DFT results

Q: What does LDA give for Hg3MgS4 in Amm2?
A: The ΔEf is -0.6 eV per atom.

Q: What does PBEsol+DMFT give for AgTiTe2 in Cm?
A: The maximum long-time d-shell magnetic moment in the paramagnetic phase is 0.509 Bohr magnetons, the largest instantaneous d-shell magnetic moment is 1.649 Bohr magnetons and the mass enhancement factor is 1.481.